Computed values

N at the (10-12)[1-210] symmetric tilt grain boundary in hcp Ru, one solute atom per 0.69 nm²
functional: r2SCAN meta-GGA
remark: not checked against measurements
E(solute at its most stable site on either fracture surface) − E(solute on an interstitial site in bulk Ru): -2.76 eV